Simulation summary

Task: estimate the r²SCAN result for Sr7Au3 (space group P63mc) (at the r2SCAN equilibrium geometry).
Answer: mean Fermi velocity vF 2.81 ×10⁵ m/s

Task: estimate the ωB97M-V/SMD//B3LYP-D4 with no outer waters result for the complex formation equilibrium [Bi(H2O)8]³⁺ + SO4²⁻ ⇄ [Bi(SO4)(H2O)6]⁺ + 2 H2O in aqueous medium (ligand, in any protonation state: sulfate) (remark: this method missed its lab check; the method's mean absolute error on like measurements is 8.1 log units).
Answer: log₁₀ K_bind (25 °C) 13.6 and standard reaction Gibbs energy at 25 °C -77.5 kJ/mol

Q: What does ωB97M-V//ωB97X-D3(BJ) give for gaseous Ni(NMe2)2⁻ (anion of: bis(dimethylamido)nickel)?
A: The lowest-energy spin multiplicity is 2.

Task: estimate the r²SCAN result for a Zn atom (neighbours O at 2.00, 2.02, 2.03 and 2.47 Å; H at 1.66 Å; nearest metal Zn at 3.00 Å; 1.66 Å from the defect) at interstitial H (charge -1; as H on metal; nearest metals Zn at 1.7 Å, In at 2.0 Å, Zn at 2.4 Å, Ga at 3.2 Å and In at 3.2 Å) in amorphous In-Ga-Zn-O (In:Ga:Zn = 4:2:3) (remark: not checked against measurements; a learned potential made the glass; usually not the lowest form at this charge; without the cell's charged background, about 0.2 eV higher per unit of positive charge; with the core hole its sign may differ).
Answer: initial-state ΔBE(Zn 1s) vs. the Zn mean in the defect-free film 0.07 eV and initial-state contribution to the Zn 1s binding energy shift, referenced to the same atom with no defect present -0.23 eV

Q: What does RPBE ΔSCF on r2SCAN+rVV10 geometries give for a Cl atom (in Cl3Mo; bonded to Mo, and to Co of the surface; one of 2 alike) of the adsorbed product of the step MoCl4* → MoCl3* + Cl* (earlier: MoCl5 dissociates at its bond to Cl) on bare (0001)-oriented cobalt surface (surface coverage 1.19 nm⁻²) (remark: its lab check passed, but had no case like this; the product may have lower forms)?
A: The EB(Cl 2p3/2) (EF = 0, calibrated to one experimental line) is 198.55 eV.

Q: What does r2SCAN+rVV10//rev-vdW-DF2 give for the reaction NiCl2* + SiCl3* → NiCl* + SiCl4* on Ni/Si-terminated NiSi(111) (remark: the same calculation in rev-vdW-DF2 missed its lab check; a lower minimum lies just before the saddle; further bonds break past the saddle; the top lies below the separated reactants or products)?
A: The Ea relative to separately adsorbed reactants is 0.50 eV.

Task: estimate the ωB97M-V//ωB97X-D3(BJ) result for formation of rearranged CH2CH2SH⁺ from HSCH2CH2SH by electron impact in the gas phase (other products: SH + 2e⁻) (parent molecule: 1,2-ethanedithiol) (remark: not checked against measurements).
Answer: thermochemical threshold at 0 K 9.79 eV

Task: estimate the r2SCAN+rVV10 result for EtOH adsorbed on bare Ir(111) (coverage 0.98 per nm², intact).
Answer: d_min(O_ads-Ir_surf) 2.24 angstrom, maximum change in C–O bond length upon adsorption 0.032 angstrom and maximum change in O–H bond length upon adsorption 0.010 angstrom

Q: What does r2SCAN+rVV10 give for the reaction N-H* + Ru(EtCp)2 → N-Ru(EtCp)* + EtCpH (Ru(EtCp)2 = bis(ethylcyclopentadienyl)ruthenium) at a full inhibitor layer of 2,2,6,6-tetramethyl-3,5-heptanedione (enol) (bound by Hthd + NH2* → C11H19O2* + NH3; 1.7 per nm²), less one molecule per cell, on amorphous Si3N4, surface groups: 4.3 NH2/nm² + 4.3 NH/nm² (A = 1.16 nm² per cell) (remark: not checked against measurements; crowded by its periodic images; its edge-sharing tetrahedra may be unusually reactive; one patch of a glass that a learned potential made; the reference layer relaxed to a lower form; the slab has a lower form)?
A: The ETS − EIS, with the adsorbed state as initial state (IS) is 2.59 eV.

Q: What does r²SCAN give for an O atom (bonded to 2 In and 1 Ga; 3.42 Å from the defect) (the lower in coupling of 2 such) at interstitial H (charge +1; as a hydroxyl; nearest metals In at 2.5 Å, In at 2.7 Å, In at 2.7 Å, Ga at 2.8 Å and Ga at 2.9 Å) in amorphous InGaO_x (In/Ga = 3/1) (remark: such values missed their lab check; a learned potential made the glass; includes a lasting rearrangement of the glass)?
A: The ¹⁷O quadrupolar coupling constant C_Q is 5.32 MHz and the ηQ is 0.09.

Q: What does HSE06-D3(BJ)//r2SCAN+rVV10 give for the etch step (*Si)2(*SiF)SiF → the surface without it + SiF2(g) (SiF2 leaving, with its neighbour's F; once the site has reacted with 1 F2) on clean p(2×2)-reconstructed Si(100) surface with buckled dimers (surface area of 1.18 nm² per cell) (remark: not checked against measurements; for the first to leave a perfect terrace; it's only for a move to another site; its electronic state is in doubt; other bonds change too)?
A: The ΔE_rxn (to adsorbed products) is 3.14 eV.

Task: estimate the r²SCAN result for a Ga atom (neighbours O at 1.82, 1.83, 1.87 and 1.97 Å; nearest metal Ga at 2.98 Å; 4.3 Å from the defect) at an O vacancy (charge +1; the missing O was bonded to 1 In and 3 Zn; nearest metals In at 1.9 Å, Zn at 2.3 Å, Zn at 2.3 Å, Zn at 2.5 Å and Ga at 3.8 Å) in underdense amorphous InGaZnO4 of density 5.24 g/cm³ (remark: not checked against measurements; a learned potential made the glass; this method's Ga and In couplings were 30 to 70% too small in two measured radicals; the isotropic part lacks core polarization; this form is never the stable one in HSE06).
Answer: isotropic hyperfine parameter for ⁶⁹Ga 56.9 MHz, smallest-magnitude ⁶⁹Ga A-tensor principal value 54.5 MHz, principal value of A(⁶⁹Ga) with the second-largest magnitude 55.6 MHz and ⁶⁹Ga hyperfine principal value (largest in magnitude) 60.5 MHz